- Ag2ZnIn2S5 in Cm, No. 8: evGW0@r²SCAN calculated smallest direct gap 1.276 eV